Pt in Fm-3m, Au on Pt's site at the coherent twin boundary on (111)
functional: PBEsol on r2SCAN geometries
remark: not checked against measurements
segregation energy at the site closest to the fault plane (negative = bound): -0.028 eV
E_seg at the most stable site near the fault, negative for binding: -0.027 eV

Si in Fd-3m, Ga on Si's site at the extrinsic stacking fault on (111), charge -1
functional: PBEsol on rescaled r2SCAN geometries (VASP)
remark: not checked against measurements
segregation energy at the site closest to the fault plane (negative = bound): -0.008 eV
E_seg at the most stable site near the fault, negative for binding: -0.025 eV

GaN in P6_3mc, Cd substituting for Ga at the I2 intrinsic stacking fault on (0001), net charge -1 e
functional: HSE06 on r2SCAN geometries
remark: not checked against measurements
dopant segregation energy at the site closest to the fault plane, taken from the side of the polar fault with the lower dopant energy, negative values meaning segregation is favored: 0.074 eV
dopant segregation energy at the most favorable site near the fault, taken from the side of the polar fault with the lower dopant energy, negative values meaning segregation is favored: 0.011 eV

Ru in P6_3/mmc, Ta substituting for Ru at the unstable stacking fault for 1/3[-12-10] slip on (10-10)
functional: PBEsol on r2SCAN geometries
remark: not checked against measurements; the reference site may not be converged
segregation energy at the site closest to the fault plane (negative = bound): -0.566 eV

Al in Fm-3m, Sb substituting for Al at the unstable stacking fault for 1/6[11-2] slip on (111)
functional: RPBE on r2SCAN geometries
remark: not checked against measurements
segregation energy at the site closest to the fault plane (negative = bound): -0.183 eV

W in Im-3m, Ir solute atom at an W lattice site, coherent TB on (112),
functional: RPBE on r2SCAN geometries
remark: not checked against measurements
segregation energy at the site closest to the fault plane (negative = bound): -0.625 eV
E_seg at the most stable site near the fault, negative for binding: -0.745 eV

SiC in P6_3mc, S substituting for Si at the (0001) single Shockley-type stacking fault, (4,2) in Zhdanov notation,, 6H polytype, Zhdanov notation read towards the Si face, charge state 0
functional: r2SCAN meta-GGA
remark: not checked against measurements; a lower structure may be missing
segregation energy at the site closest to the fault plane (negative = bound): -0.079 eV

AlP in F-43m, Be substituting for Al at an intrinsic stacking fault (ISF) on (111), net charge -1 e
functional: HSE06 on r2SCAN geometries (VASP)
remark: not checked against measurements; uncertain by about 0.005 eV from the potential step across the fault
dopant segregation energy at the site closest to the fault plane, taken from the side of the polar fault with the lower dopant energy, negative values meaning segregation is favored: 0.051 eV
dopant segregation energy at the most favorable site near the fault, taken from the side of the polar fault with the lower dopant energy, negative values meaning segregation is favored: -0.002 eV

InN in P6_3mc, Na on an interstitial site at the growth-type I1 stacking fault on (0001), net charge +1 e
functional: HSE06 on r2SCAN geometries
remark: not checked against measurements
minimum segregation energy over sites in the planar fault, for the side of the polar fault on which the defect has the lower energy, negative if bound to the fault: 0.248 eV
dopant segregation energy at the most favorable site near the fault, taken from the side of the polar fault with the lower dopant energy, negative values meaning segregation is favored: -0.005 eV

Au in Fm-3m, Bi substituting for Au at an intrinsic stacking fault (ISF) on (111)
functional: PBEsol on rescaled r2SCAN geometries (VASP)
remark: not checked against measurements
segregation energy at the site closest to the fault plane (negative = bound): -0.150 eV

Hf in P6_3/mmc, Te substituting for Hf at the I2 intrinsic stacking fault on (0001)
functional: r2SCAN meta-GGA
remark: not checked against measurements
segregation energy at the site closest to the fault plane (negative = bound): -0.622 eV

RuAl in Pm-3m, substitutional Fe on the Al sublattice at an anti-phase boundary on (112), R = 1/2[11-1], after in-plane sliding away from the ideal structure
functional: PBEsol on r2SCAN geometries
remark: not checked against measurements
segregation energy at the site closest to the fault plane (negative = bound): -0.295 eV

single C-for-Al substitution 2.1 Å under the mixed Al–Ni termination of NiAl(110), C moves off-site on relaxation
functional: RPBE on rescaled rev-vdW-DF2 geometries
remark: the same calculation in rev-vdW-DF2 missed its lab check on pure metals; metastable, as a structure with a displaced host atom lies lower; reference state: metastable, as a structure with a displaced host atom lies lower
energy of the impurity at this site relative to the same kind of site 4.2 Å deep (negative means more stable here): -0.57 eV

Cu in Fm-3m, vanadium at a substitutional copper site at the extrinsic stacking fault on the (111) plane
functional: PBEsol on r2SCAN geometries
remark: not checked against measurements
segregation energy at the site closest to the fault plane (negative = bound): 0.000 eV
E_seg at the most stable site near the fault, negative for binding: -0.006 eV

single Ni-for-Co substitution 0.9 Å under the mixed Co–Si termination of CoSi(100)
functional: BEEF-vdW on rescaled rev-vdW-DF2 geometries
remark: the same calculation in rev-vdW-DF2 missed its lab check on pure metals
energy of the impurity at this site relative to the same kind of site 4.3 Å deep (negative means more stable here): -0.07 eV

single I-for-Ta substitution 0.8 Å under the terminating Si plane of TaSi2(10-12), I moves off-site on relaxation
functional: r2SCAN+rVV10 on rescaled rev-vdW-DF2 geometries
remark: the same calculation in rev-vdW-DF2 missed its lab check on pure metals; a host atom moved far off its site; reference state: metastable, as a structure with a displaced host atom lies lower
energy of the impurity at this site relative to the same kind of site 4.2 Å deep (negative means more stable here): -6.49 eV

ZnO in P63mc, Fe on Zn's site at the prismatic stacking fault on (11-20), with a shift of 1/2[1-101], charge +1
functional: r2SCAN meta-GGA
remark: not checked against measurements
segregation energy at the site closest to the fault plane (negative = bound): 0.003 eV
E_seg at the most stable site near the fault, negative for binding: -0.077 eV

Ir in Fm-3m, Pt substituting for Ir at the unstable stacking fault for 1/6[11-2] slip on (111)
functional: PBEsol on r2SCAN geometries
remark: not checked against measurements
segregation energy at the site closest to the fault plane (negative = bound): -0.162 eV

single Sc-for-Co substitution 0.7 Å under the terminating Si plane of CoSi2(111), Sc moves off-site on relaxation
functional: BEEF-vdW on rescaled rev-vdW-DF2 geometries
remark: the same calculation in rev-vdW-DF2 missed its lab check on pure metals; the thin clean slab is slightly more stable with its upper planes slid; metastable, as a structure with a displaced host atom lies lower; reference state: a host atom moved far off its site
energy of the impurity at this site relative to the same kind of site 3.8 Å deep (negative means more stable here): -1.21 eV

Ti in P6_3/mmc, Ag substituting for Ti at the I2 intrinsic stacking fault on (0001)
functional: RPBE on r2SCAN geometries
remark: not checked against measurements
segregation energy at the site closest to the fault plane (negative = bound): -0.249 eV

Rh in Fm-3m, Ni substituting for Rh at an intrinsic stacking fault (ISF) on (111)
functional: PBEsol on r2SCAN geometries
remark: not checked against measurements; this method finds another magnetic state
segregation energy at the site closest to the fault plane (negative = bound): -0.080 eV

Nb in Im-3m, Ca solute atom at an Nb lattice site, coherent TB on (112),, after shear displacement parallel to the boundary plane, starting from the ideal structure
functional: RPBE on r2SCAN geometries
remark: not checked against measurements; the reference site may not be converged
segregation energy at the site closest to the fault plane (negative = bound): -0.220 eV

Ge in Fd-3m, P on Ge's site at the coherent twin boundary on (111), charge +1
functional: HSE06 on r2SCAN geometries (VASP)
remark: not checked against measurements
segregation energy at the site closest to the fault plane (negative = bound): -0.016 eV
E_seg at the most stable site near the fault, negative for binding: -0.019 eV

GaSb in F-43m, He in an interstitial site at the coherent twin boundary with (111) twin plane, rotation-type twin, total supercell charge 0
functional: PBEsol on r2SCAN geometries
remark: not checked against measurements
minimum segregation energy over the fault sites (E_seg < 0 when bound): -0.124 eV